Computed values

| Compound | Symmetry | Case | Functional | Mean electron mass [m_e] |
|---|---|---|---|---|
| Li2 Se4 Sn1 Zn1 | No. 82 | +2% biaxial strain in the (001) plane, other dimensions held | GGA-PBEsol | 0.23 |
| Mg3H4O5 | P-3m1 | +2.4% uniaxial strain along [1-100], other dimensions held | PBE+D3(BJ) | 0.42 |